[r²SCAN+D3(BJ)-ATM] LaNa2S3SbTe (#6) (remark: doubtful: the cell and its end members may not have kept one structure): enthalpy of mixing ΔH_mix from the P2/m end members Na2LaSbTe4 and Na2LaSbS4 = 2.670 meV atom⁻¹